| compound | system | functional | r2SCAN+U BTE 4ph share of heat-carrying phonon scattering at T = 300 K [%] | mean free path at which the normalized cumulative κph reaches 0.5 at 300 K in r²SCAN+U BTE calculations [nm] |
|---|---|---|---|---|
| tetragonal PbVO₃ | temperature: 300 | r²SCAN+U | 8.7 | 87.6 |